According to DFT-r2SCAN, Ba$_{4}$Au$_{2}$Zn (Cm) has a total spin moment M$_{spin}$ with spin–orbit coupling (SOC) of 0.12 μB per formula unit.
At the DFT-r2SCAN level, Zr$_{4}$PdAg (Cmmm) (remark: metallic, and in good metals electrons carry most of the heat) shows a B/G ratio of 2.57, a v$_{l}$ of 4.82 km s⁻¹, a speed of sound (transverse waves) of 2.44 km s⁻¹, an average sound velocity of 2.73 km s⁻¹, a Debye temperature of 297 K and a minimal lattice thermal conductivity (k$_{min}$) of 0.72 W/(m K).
At the DFT-r2SCAN level, Ba$_{2}$Pd$_{4}$InSn$_{3}$ (P$\bar{4}$m2) shows a number of 5p electrons per indium atom in filled states of 2.1, a normalized first moment of the occupied In 5p projected density of states about E$_{F}$ of -2.71 eV, a number of 5s electrons per tin atom in filled states of 1.5, a normalized first moment of the occupied Sn 5s projected density of states about E$_{F}$ of -7.39 eV, a number of 5p electrons per tin atom in filled states of 2.9 and a normalized first moment of the occupied Sn 5p projected density of states about E$_{F}$ of -2.53 eV.
According to DFT-r2SCAN, Ir$_{2}$HfIn (I4/mmm) has an interband contribution to ε$_{2}$ at 0.5 eV of 2.0, an interband contribution to ε$_{2}$ at 0.75 eV of 4.9, an interband contribution to ε$_{2}$ at 1 eV of 9.9, an interband contribution to ε$_{2}$ at 1.25 eV of 11, an interband contribution to ε$_{2}$ at 1.5 eV of 11 and an interband contribution to ε$_{2}$ at 2 eV of 14.
According to r2SCAN+rVV10, ordered Sn$_{3}$AsTe$_{0.5}$Se$_{1.5}$ (C2/m) has an average volume per atom of 26.3 A^3/atom.
At the r2SCAN+U level, CaMg30TiO32 (P4/mmm) shows a NN Mg–O separation of 2.01 Å, a NN Ti–O separation of 2.07 Å and a NN Ca–O separation of 2.18 Å.
At the r2SCAN shifted to the HSE06 gap level, Ho$_{2}$O$_{2}$S (P$\bar{3}$m1) (remark: 4f levels left out) shows a lowest photon energy with direct absorption coefficient α$_{dir}$ ≥ 1 μm⁻¹ of 4.79 eV, a theoretical absorption onset relative to the band gap of 0.67 eV, a lowest photon energy with direct absorption coefficient α$_{dir}$ ≥ 10 μm⁻¹ of 5.56 eV, a direct-transition absorption coefficient α(589 nm) of 0.00 per μm and a limiting efficiency of a 0.5-micrometre-thick solar cell based on the direct absorption spectrum of 0.0 %.
At the r2SCAN+rVV10 level, Sr$_{14}$Sn$_{3}$P$_{12}$ (R3) shows a B/G ratio of 1.60, a v$_{l}$ of 4.56 km s⁻¹, a speed of sound (transverse waves) of 2.66 km s⁻¹, an average sound velocity of 2.95 km s⁻¹, a Debye temperature of 291 K and a minimal lattice thermal conductivity (k$_{min}$) of 0.60 W/(m K).
At the DFT-r2SCAN level, Ba6Au2P (Pnnm) shows a principal component of the electric field gradient at the phosphorus site of 0.14 ×10²¹ V/m² and an EFG asymmetry parameter η at the P site of 0.12.
At the DFT-HSE06 level, Tl2SnSeS (P21/m) shows a theoretical E$_{g}$ (direct) of 0.72 eV, a theoretical E$_{g}$^SOC of 0.63 eV and a theoretical lowest direct bandgap including spin-orbit interaction of 0.64 eV.
According to DFT-r2SCAN, Ni9Pt2Sb (P4/mmm) has a magnitude of the spin contribution to the platinum magnetic moment in the presence of SOC of 0.29 μ_B and a total spin moment M$_{spin}$ with spin–orbit coupling (SOC) of 5.76 μB per formula unit.
At the r2SCAN+rVV10 level, C$_{14}$H$_{16}$S$_{4}$ (P$\bar{1}$) shows an electron effective mass along the b axis of 1.7 m₀ and an electron effective mass m$_{e}$* at 2° from a of 8.6 m₀.
At the DFT-r2SCAN level, HfTa$_{2}$Nb$_{3}$ (P4/mmm) shows an average Bader volume of Hf of 17.8 Å^3, an average Bader volume of Ta of 19.0 Å^3 and an average Bader volume of Nb of 18.8 Å^3.
At the DFT-r2SCAN level, Ba2Au2Ga (C2/m) shows an optical dielectric constant (real part, 633 nm) of -8.3 and an imaginary dielectric function ε$_{2}$(633 nm) of 12.
According to r2SCAN+rVV10, Y$_{3}$SbSe (Pnma) has an average Bader volume of Y of 20.0 Å^3, an average Bader volume of Sb of 42.6 Å^3 and an average Bader volume of Se of 30.5 Å^3.
According to r2SCAN+rVV10, C$_{38}$H$_{18}$O$_{12}$S$_{2}$ (P$\bar{1}$) has an average Bader volume of C of 9.5 Å^3, an average Bader volume of H of 5.8 Å^3, an average Bader volume of O of 15.8 Å^3 and an average Bader volume of S of 5.6 Å^3.